First-principles data

1. sapphire (Al₂O₃), Si_Al defect, N↑ − N↓ equivalent to 1 μB at q = -2 and 0 μB at q = -3: hybrid DFT (HSE06) total mass-weighted distortion ΔQ (-2/-3) 5.17 amu^½ Å, max. atomic displacement, -2/-3 0.74 Å
2. wurtzite AlN in P63mc, Na on Al's site, net spin 2 μB at charge +2 and 3 μB at charge +1: HISS (remark: the spin is unsure; may be a broken-symmetry spin state) total mass-weighted distortion ΔQ (+2/+1) 1.16 amu^½ Å, max. atomic displacement, +2/+1 0.11 Å
3. diamond cubic Si in Fd-3m, interstitial Si, net spin 1 μB at charge +1 and 0 μB at charge 0, in a metastable form at charge +1: HISS (remark: one charge is never the lowest (negative U)) total mass-weighted distortion ΔQ (+1/0) 4.86 amu^½ Å, max. atomic displacement, +1/0 0.73 Å
4. zinc-blende GaAs in F-43m, (N_As + Si_Ga) complex, charge 0, spin 1/2, about Cs symmetry, nucleus: Si with 1 N at 1.83 Å and 3 As at 2.45 to 2.46 Å, part of the defect and with the most spin: hybrid DFT (HSE06) (remark: this charge is never the stable one; probably depends on the cell's size; the isotropic part lacks core polarization) ²⁹Si principal hyperfine coupling constant (smallest in magnitude) -332 MHz, median-magnitude eigenvalue of A(²⁹Si) -333 MHz, largest-magnitude principal value of the ²⁹Si hyperfine tensor -338 MHz
5. amorphous indium gallium zinc oxide with an atomic ratio of In:Ga:Zn = 2:1:3, O atom (bonded to 3 In and 1 Zn; 3.76 Å from the defect) (the higher in shift of 2 such) at interstitial H (charge -1; as a hydroxyl; nearest metals Zn at 2.3 Å, Zn at 2.4 Å, Ga at 2.7 Å, Zn at 2.9 Å and Ga at 3.0 Å): DFT (r2SCAN) (remark: not checked against measurements; a learned potential made the glass; it may ionize in a larger cell; metals trap two of the electrons, and in HSE06 such forms are almost never as stable as charge +1; without the cell's charged background, about 0.2 eV higher per unit of positive charge; with the core hole its sign may differ) initial-state oxygen 1s core-electron binding energy minus its mean value in the film without defects -0.34 eV, initial-state O 1s core-level binding energy shift relative to the same atom in the defect-free structure -0.03 eV
6. hydroxylated (0001) surface of hexagonal La₂O₃ with 10.0 OH groups per nm², Al atom (in C4H10AlO; bonded to O and C, and to 2 O of the surface) of the adsorbed product of the step O-H* + AlMe2(OiPr) → O-AlMe(OiPr)* + CH4, areal coverage of 0.83 per square nanometer: r2SCAN ΔSCF on r2SCAN+rVV10 geometries (remark: its lab check passed, but had no case like this; one of several forms of this termination; the surface is metastable, as it has a lower form; its calibration, in a metal, may not carry over; the product may have lower forms; a little less sure, as it converged slowly) BE(Al 2p3/2) relative to E_vac of the surface prior to adsorption (single-line experimental calibration) 76.80 eV
7. reaction TiCpCl3* → TiCpCl2* + Cl* on Al-terminated γ-TiAl(110) precovered with 7.3 CH3 per nm², supercell area of 1.37 nm²: optB88-vdW//rev-vdW-DF2 (remark: the same calculation in rev-vdW-DF2 missed its lab check on clean surfaces' barriers; the surface itself rearranges; counts from the reactant's rearranged layer; the clean surface's value is doubtful) ETS(covered) − ETS(clean), both relative to the gas phase 0.93 eV
8. β-Si₃N₄, Cd_Si defect, charge -1, spin 1/2, about Cs symmetry, nucleus: Si with 4 N at 1.72 to 1.73 Å, 1.73 Å from the atom with the most spin, the higher in isotropic coupling's size of 2 such: PBEsol on HSE06 geometries (remark: the isotropic part lacks core polarization) isotropic part of the ²⁹Si hyperfine tensor 21.1 MHz, axial component b of the ²⁹Si hyperfine tensor (A∥ = a + 2b) 0.30 MHz
9. NH₃-assisted hydrolysis of the Si-O bond in Si(OH)₃-OB(OH)₂ (a borosilicate glass cluster model) in aqueous solution, 3 additional explicit H₂O, etchant at 1 mol L⁻¹, associative reaction path: ωB97M-V/SMD//B3LYP-D4 (remark: this method missed its lab check; the change with temperature is unreliable) Gibbs free energy barrier at 80 °C (largest rise from the reactants or any preceding minimum) 65.9 kJ/mol, log10 k (Eyring, per bond, k in s⁻¹, 80 °C, 1 M etchant) 3.1
10. transfer of one chlorine atom from AlCl₃* to the surface, leaving AlCl₂*, on NiAl(110) (Al/Ni-terminated, 8.5 preadsorbed CO/nm²), supercell area of 0.94 nm²: harmonic transition-state theory on rev-vdW-DF2 (remark: this method missed its lab check on clean surfaces' barriers; the barrier may be too high, as the path starts above the reactants' lowest state; the saddle has no imaginary mode on a rigid slab; may be too fast, as any rise to the separated fragments isn't counted) log10(kf/s⁻¹) at 200 °C 7.3, log10(kf/s⁻¹) at 300 °C 8.2, log10(kf/s⁻¹) at 400 °C 8.8
11. Si2N2O in Cmc21, Al on Si's site next to O on N's site, charge +1, spin 1/2, about C1 symmetry, nucleus: Al with 2 O at 1.67 to 1.85 Å and 2 N at 1.78 to 1.90 Å, part of the defect, 1.9 Å from the atom with the most spin: hybrid DFT (HSE06) e²qQ/h of ²⁷Al -14.7 MHz, asymmetry parameter η 0.79, atomic spin population (Voronoi partitioning) -0.005 electrons, Ns↑ − Ns↓ in the atom's PAW sphere -0.003 electrons, Np↑ − Np↓ in the atom's PAW sphere -0.006 electrons, d-orbital spin population in the atom's PAW sphere 0.001 electrons
12. clean monoclinic HfO₂(001) surface, F atom (in C5HF6O2; bonded to C; F-C 1.32 Å; one of 2 alike) of reacted hexafluoroacetylacetone (enol) (split into C5HF6O2 (on Hf and O) and H (on O)), areal coverage of 0.95 per square nanometer: r2SCAN ΔSCF on r2SCAN+rVV10 geometries (remark: its lab check passed, but had no case like this; the surface is metastable, as it has a lower form; other products may be lower) BE(F 1s) relative to E_vac of the surface prior to adsorption (single-line experimental calibration) 693.41 eV
13. second reaction intermediate (IM2) in the aqueous-phase Zr–O scission of the ZrO₂ model cluster Zr(OH)₃-OZr(OH)₃ by H₂SO₄, 3 further explicit waters, etchant at 1 mol/L, its parts already together, a path on which the metal first binds the new group; at this point: with the bond whole and a new group other than water on the metal: B3LYP-D4/C-PCM d(Zr–O) for the bond to the leaving group 2.153 Å
14. reaction Ru(MeCp)2* → Ru(MeCp)* + (MeCp)* on Ru(0001) precovered with 7.5 NH per nm², supercell area of 1.59 nm²: harmonic transition-state theory on RPBE//rev-vdW-DF2 (remark: the layer has a lower arrangement that the search missed; DFT didn't follow the whole path; may be too fast, as any rise to the separated fragments isn't counted) log₁₀ of the reaction probability per gas-surface collision at 300 °C, without blocking by the layer -32.9
15. •Si≡(Ge,O,Si) dangling bond near the interface of the HfO₂/SiO₂/Si₀.₇₅Ge₀.₂₅(001) stack with the Si₀.₇₅Ge₀.₂₅ strained to Si, 0.6 Å into the Si0.75Ge0.25 from interface 1, the upper (001) face of Si0.75Ge0.25 against SiO2, total charge 0, reaction: Si-F → bare Si + F in a nearby bond: RPBE (remark: one path at one site in one model; the bonds that change differ from those named; not checked against measurements) reaction energy 2.22 eV
16. tetragonal SrTiO3 in I4/mcm, Zn on Ti's site, charge -1, spin 1/2, about C1 symmetry, nucleus: O with 1 Ti at 1.96 Å, 1 Zn at 2.15 Å and 3 Sr at 2.51 to 3.01 Å, with the most spin: hybrid DFT (HSE06) (remark: this charge is never the stable one; some of the distortion may be the host's own) a_iso(¹⁷O) -38.7 MHz, ¹⁷O anisotropic HFCC A_aniso (A∥ = A_iso + 2A_aniso) -82.3 MHz, ¹⁷O CQ -10.0 MHz, asymmetry parameter η 0.20, atomic spin population (Voronoi partitioning) 0.525 electrons, Ns↑ − Ns↓ in the atom's PAW sphere 0.009 electrons
17. gaseous Rh(hfac)(CO)2, name: dicarbonyl(hexafluoroacetylacetonato)rhodium: G0W0@ωB97X-D3(BJ)//ωB97X-D3(BJ) (remark: not checked against measurements) ionization energy of occupied level 1, counted from the highest, degenerate levels grouped 9.0 eV, ionization energy of occupied level 2, counted from the highest, degenerate levels grouped 9.6 eV, ionization energy of occupied level 3, counted from the highest, degenerate levels grouped 10.0 eV, ionization energy of occupied level 4, counted from the highest, degenerate levels grouped 10.5 eV, ionization energy of occupied level 5, counted from the highest, degenerate levels grouped 10.8 eV, ionization energy of occupied level 6, counted from the highest, degenerate levels grouped 11.5 eV
18. (100)-cut slab of alpha-PbO₂-type TiO₂ (Pbcn) with 6 cationic layers and vacuum on both sides, H₂O adsorbed on both surfaces at 3 per 27 Å² each, indexed to lattice parameters 4.5, 5.5 and 4.9 Å: PBEsol on r2SCAN+rVV10 geometries (remark: not checked against measurements; these methods wrongly put other TiO2 phases below rutile) ΔE vs. bulk rutile (P42/mnm) + free H₂O at 0 K -160.8 meV per cation, parent-crystal energy referenced to the bulk P42/mnm rutile phase -23.0 meV per cation
19. hydroxylated (101) face of α-cristobalite SiO₂ with 4.9 OH nm⁻² present as single silanols, band of the antisymmetric C-H stretch of CH3 bonded to C (8 modes per cell) at the reacting site after the step O-SiMe3* + [AlMe2(OiPr)]2 → O-Al2Me3(OiPr)2* + SiMe4 (earlier: SiMe3(NMe2) binds at O-H and loses NMe2 as HNMe2), 1.6 nm² surface cell: r2SCAN+rVV10 (remark: such values missed their lab check in r2SCAN+rVV10; the product may have lower forms) harmonic wave number of the lowest-energy mode in the band 3089 1/cm, ω_harm (highest mode of the band) 3120 1/cm
20. cubic GaP in F-43m, copper on the gallium sublattice at the Ga-core Lomer dislocation, Burgers vector 1/2⟨110⟩, line along ⟨110⟩, glide plane (001), core structure: 5/7 ring, one defect per 15.4 Å of line: HSE06 on r2SCAN geometries (remark: not checked against measurements; includes the potential of a charged line, which depends on the cell; the crystal between the cell's cores is strongly sheared) +1/-1 charge-state transition energy at the dislocation core, referenced to the bulk valence band edge 0.90 eV, -1/-2 charge-state transition energy at the dislocation core, referenced to the bulk valence band edge 1.13 eV
21. LaAlO₃ with an amorphous structure, one Ne atom: transition-state theory on r2SCAN on r2SCAN+rVV10 geometries (remark: not checked against measurements; a learned potential made the glass; uncertain by an order of magnitude or more; a real film may be far more permeable; in some cells the top is approximate, as no saddle converged) dilute-gas permeability at 25 °C (log10 of the value in mol/(m s Pa), median of 5 cells) -47.4, dilute-gas permeability at 200 °C (log10 of the value in mol/(m s Pa), median of 5 cells) -35.1, dilute-gas permeability at 400 °C (log10 of the value in mol/(m s Pa), median of 5 cells) -28.8
22. a-In-Ga-O (cation ratio In:Ga = 2:1), In atom (bonded to 6 O; 2.61 Å from the defect) at interstitial H (charge -1; as a hydroxyl; nearest metals In at 2.6 Å, In at 2.6 Å, In at 2.6 Å, Ga at 2.8 Å and In at 2.9 Å): HSE06 on r2SCAN geometries (remark: such values missed their lab check, which had only other elements; a learned potential made the glass; it may ionize in a larger cell; metals trap two of the electrons, and in HSE06 such forms are almost never as stable as charge +1; the sign means little, as η is near 1) ¹¹⁵In quadrupole coupling C_Q (eQV_zz/h) -185 MHz
23. bare (0001)-oriented cobalt surface, O atom (in ClMoO2; bonded to Mo, and to Co of the surface) of the adsorbed product of the step MoO2Cl2 → MoO2Cl* + Cl*, areal coverage of 1.19 per square nanometer: r2SCAN ΔSCF on r2SCAN+rVV10 geometries (remark: its lab check passed, but had no case like this; the product may have lower forms) O 1s binding energy (referenced to the Fermi level, calibrated to one measured line) 530.02 eV
24. baddeleyite (ZrO₂), (Y_Zr + Y_Zr) complex, charge -1, spin 1/2, about C1 symmetry, nucleus: Y with 7 O at 2.18 to 2.34 Å, part of the defect, 2.34 Å from the atom with the most spin: PBEsol on HSE06 geometries (remark: this charge is never the stable one; the isotropic part lacks core polarization) A_iso(⁸⁹Y) 3.34 MHz, anisotropic ⁸⁹Y hyperfine parameter b (A∥ = a + 2b) 0.05 MHz